We ran HSE06 on a (100)-oriented orthorhombic SiSn surface (Pmma) (10.5 Å film, hydrogen-capped) and found that its calculated direct gap Eg,dir is 1.571 eV.